Computed values

r2SCAN+rVV10 predicts that the reaction Hf-O + HCl → Hf-Cl + H-O of one molecule with one Hf-O bond in amorphous phase of HfAl$_{2}$O$_{5}$ (after reaction at a representative 2.07 Å Hf–O bond, attacked Hf with 7 O neighbours, leaving O with 1 Al and 2 Hf at 109°, 114° to the bond) (remark: a learned potential made the glass; other bonds change too; the molecule falls apart with no barrier; the attacked bond doesn't fully break) has an internuclear distance r between the attacked hafnium and the leaving oxygen of 2.38 Å, a distance between the attacked Hf and the Cl of the molecule of 2.52 Å, a distance d(Cl–H) between the molecule's Cl and the H being transferred of 2.19 Å and an O(leaving)–H(transferred) distance of 0.97 Å.
HSE06 (partly with r2SCAN force constants) + T-matrix and Boltzmann transport gives Hf on Ga's site in ZnInGaO4 (space group R3m) (ordered model, charge +1, no free-carrier scattering, 1e20 defects/cm³) (remark: the same calculation in r2SCAN missed its lab check on dopants that give free carriers; the defect's scattering is probably a little low; the real, disordered material conducts heat much less well) an average rate of phonon scattering by defects at 0.5 THz from bond-stiffness changes alone of 0.0039 ns⁻¹.
r2SCAN+rVV10 gives the band of the rock of CH3 bonded to N (the 3rd highest in wavenumber of 4 such; 2 modes per cell) at the reacting site after the step O-H* + SiMe2(NMe2)2 → O-SiMe(NMe2)2* + CH4 on amorphous SiO$_{2}$ slab bearing 4.1 OH per square nanometer of surface (A$_{cell}$ = 1.5 nm²) (remark: such values missed their lab check in r2SCAN+rVV10; one small patch, and a learned potential made the glass; the product may have lower forms) a harmonic vibrational frequency of the band's lowest mode of 1161 cm⁻¹ and an ω$_{harm}$ (highest mode of the band) of 1178 cm⁻¹.
r2SCAN ΔSCF on r2SCAN+rVV10 geometries predicts that a C atom (in C6H5CoO; bonded to O and Co, and to Pt of the surface) of the adsorbed product of the step CoCp(CO)2 → Co(C5H5)(CO)* + CO* on bare Pt(111) surface (surface concentration Γ = 0.94 nm⁻²) (remark: not checked against measurements; not fully relaxed in its magnetic state; the product may have lower forms) has a vacuum-referenced C 1s binding-energy shift ΔE$_{b}$ (adsorbate-free work function φ added) from C attached to O and Co in gaseous (η⁵-C₅H₅)Co(CO)₂ of -1.31 eV, an initial-state part of the C 1s shift (relative to C bonded to O and Co in gaseous CoCp(CO)2, after adding the adsorbate-free surface's work function) of 1.48 eV and a final-state (screening) part of the C 1s shift (relative to C bonded to O and Co in gaseous CoCp(CO)2, after adding the adsorbate-free surface's work function) of -2.79 eV.
TASK on r2SCAN geometries gives AlN (P63mc) with Ge on 2.78% of the Al sites (1.3×10²¹ cm⁻³) (periodic array of neutral dopants, at the undoped r2SCAN lattice, no spin-orbit coupling) (remark: not checked against measurements) a mean energy of the majority-spin Ge p level in the conduction band (above the valence band edge) of 6.42 eV, a bottom of the majority-spin Ge p level in the conduction band (above the valence band edge) of 6.18 eV, a top of the majority-spin Ge p level in the conduction band (above the valence band edge) of 7.02 eV, a filling of the majority-spin Ge p level in the conduction band of 0.0 % and a share on Ge of the majority-spin Ge p level in the conduction band of 33 %.
r²SCAN gives an O atom (bonded to 2 In, 1 Ga and 1 Zn; 2.37 Å from the defect) at an O vacancy holding one H (charge -1; as H on metal; the missing O was bonded to 3 In and 1 Zn; nearest metals Zn at 1.7 Å, In at 1.9 Å, In at 2.0 Å, In at 2.4 Å and Ga at 3.7 Å) in amorphous In-Ga-Zn-O (In:Ga:Zn = 2:1:1) (remark: not checked against measurements; a learned potential made the glass; it may ionize in a larger cell; metals trap two of the electrons, and in HSE06 such forms are almost never as stable as charge +1; without the cell's charged background, about 0.2 eV higher per unit of positive charge; with the core hole its sign may differ) an O 1s binding energy shift in the initial-state approximation, relative to the O mean in the pristine film of 0.20 eV and a change in the atom's initial-state O 1s binding energy on introducing the defect of -0.19 eV.
harmonic transition-state theory on rev-vdW-DF2 predicts that SiClI$_{2}$(ads) → SiClI(ads) + I(ads) on NiSi(010) (Ni/Si termination, b < a < c) (remark: this method missed its lab check on barriers; the barrier may be too low, as DFT didn't follow the whole path) has a log10(k$_{f}$/s⁻¹) at 200 °C of 12.0, a log10(k$_{f}$/s⁻¹) at 300 °C of 12.1, a log10(k$_{f}$/s⁻¹) at 400 °C of 12.1 and a log10 of the reverse rate constant in s⁻¹ at 300 °C, per site at unit coverages of 4.0.
r2SCAN+rVV10 on rev-vdW-DF2 geometries gives an ordered monolayer of the carboxylic acid C3H6O2 (R-COOH → RCOO* + ½ H2, R = ethyl) on clean rhodium (111) surface (molecules packed at 4.6 per nm², 2 to a cell) (remark: this kind of calculation missed its lab check; such changes were mostly too negative) a change in work function after coating (Δφ) of -1.54 eV.
TASK on r2SCAN geometries gives substitutionally Ga-doped MgZnO$_{2}$ (Pmc21), Ga_Mg on 3.12% of the Mg sites, 6.6×10²⁰ cm⁻³ (ordered alloy, neutral dopants in a periodic supercell, undoped r2SCAN lattice parameters, without SOC) (remark: the same calculation in HSE06 missed its lab check) a rigid-band blue shift of the absorption edge of the undoped host at the same electron density of 0.695 eV, an optical mass for the same number of electrons added to the frozen bands of the undoped host of 0.459 m₀ and an unscreened plasma energy of the undoped host in the rigid-band approximation at the same electron concentration of 1.41 eV.
GGA-PBEsol predicts that a carbon-for-nitrogen substitution in β-Si$_{3}$N$_{4}$ (C on N(2c, C3 axis), +1 charge state, relaxed off the lattice site) has a smallest eigenvalue of the on-site force-constant matrix of C of 14.7 eV/Å², an on-site force constant of C along the intermediate principal axis of 27.9 eV/Å² and a C self-force constant along the stiffest principal axis of 27.9 eV/Å².
HSE gives P on C's site next to interstitial H in 4H-SiC (space group P63mc) (on the hexagonal site of C, net spin 0 μB at charge +2 and 1 μB at charge +1, in a metastable form at charge +2) (remark: one charge is never the lowest (negative U); the pair isn't bound at some charges; one vibration describes it poorly; from an extrapolated curve; such values missed their lab check) a Huang–Rhys factor on the q = +1 potential energy surface, starting from the q = +2 structure of 21.
harmonic transition-state theory on RPBE//rev-vdW-DF2 gives the reaction Ru(CH2CHCHCH2)(PhEt)* → Ru(CH2CHCHCH2)* + PhEt* on Ru(10-15) precovered with 1.2 PhEt per nm² (1.69 nm² cell, PhEt: ethylbenzene) (remark: the barrier may be too high, as the path starts above the reactants' lowest state; the saddle has no imaginary mode on a rigid slab; may be too fast, as any rise to the separated fragments isn't counted) a log10 γ (reaction probability per gas-phase collision with the surface, no blocking by the layer, 300 °C) of -0.1.
rev-vdW-DF2 gives Al(CH$_{3}$)$_{2}$F adsorbed on the Al/Ru termination of RuAl(110) (remark: this method missed its lab check on binding energies; some starts fell apart, so it may be short-lived) a free energy of adsorption with harmonic vibrational contributions at 200 °C and 10 Pa of -0.43 eV, a free energy of adsorption with harmonic vibrational contributions at 300 °C and 10 Pa of -0.15 eV and a free energy of adsorption with harmonic vibrational contributions at 400 °C and 10 Pa of 0.12 eV.
HSE predicts that a defect pair of a tin-for-hafnium substitution and a carbon-for-oxygen substitution in monoclinic HfO$_{2}$ (space group P2$_{1}$/c) (at the O site with 4 Hf neighbors (average distance 2.20 Å), spin moment 2 μB in the 0 charge state and 1 μB in the -1 charge state, with the 0 charge state in a metastable structure) (remark: one charge is never the lowest (negative U)) has a configuration coordinate displacement ΔQ for the 0/-1 transition of 2.60 amu^½ Å and a peak atomic displacement for the 0/-1 charge-state pair of 0.11 Å.
r2SCAN on HSE06 geometries gives a defect pair of a vacant oxygen site and a nitrogen-for-oxygen substitution in cubic Y$_{2}$O$_{3}$ (charge +2, spin 1/2, about C1 symmetry, nucleus: Y with 5 O at 2.22 to 2.34 Å and 1 N at 2.39 Å, 2.39 Å from the atom with the most spin) (remark: the isotropic part lacks core polarization) a ⁸⁹Y isotropic hyperfine coupling constant of 5.01 MHz and an anisotropic ⁸⁹Y hyperfine parameter b (A∥ = a + 2b) of -0.73 MHz.
r2SCAN+rVV10 predicts that the reaction O-H* + MgCp2 → O-Mg(C5H5)* + CpH (first ligand exchange) on hydroxylated bixbyite In$_{2}$O$_{3}$(111) with 3.4 bridging OH/nm² (lateral cell area of 1.78 nm²) (remark: not checked against measurements) has an E$_{ads}$ of the unreacted molecule (negative = bound) of -1.71 eV, an E(separated products) − E(separated reactants) of -0.95 eV, a reaction energy ΔE, separated reactants → adsorbed products (before desorption) of -1.60 eV and a desorption energy of the gaseous product of 0.65 eV.